{"compound": "ferroelectric orthorhombic HfO2", "system": "hydrogen–hydrogen complex (H_i–H_i), charge +1, spin 1/2, about C1 symmetry, nucleus: O with 1 H at 1.04 Å and 3 Hf at 2.11 to 2.32 Å, 1.04 Å from the atom with the most spin", "method": "HSE06", "remark": "this charge is never the stable one; the electron may be partly the host's own", "isotropic ¹⁷O hyperfine coupling a [MHz]": -109, "axial ¹⁷O hyperfine coupling b (A∥ = a + 2b) [MHz]": -15.7, "quadrupole coupling eQVzz/h of ¹⁷O [MHz]": -5.43, "field-gradient asymmetry η": 0.27, "net spin on the atom (in its Voronoi cell) [electrons]": 0.099, "net s spin on the atom (in its PAW sphere) [electrons]": 0.012}
{"compound": "alpha-quartz SiO2", "system": "oxygen–oxygen complex (O_i–O_i), charge 0, spin 1, about C1 symmetry, nucleus: O with 2 Si at 1.62 Å, 2.78 Å from the atom with the most spin", "method": "HSE06", "isotropic ¹⁷O hyperfine coupling a [MHz]": -1.59, "axial ¹⁷O hyperfine coupling b (A∥ = a + 2b) [MHz]": -0.65, "quadrupole coupling eQVzz/h of ¹⁷O [MHz]": -5.64, "field-gradient asymmetry η": 0.20, "net spin on the atom (in its Voronoi cell) [electrons]": 0.004, "net p spin on the atom (in its PAW sphere) [electrons]": 0.003}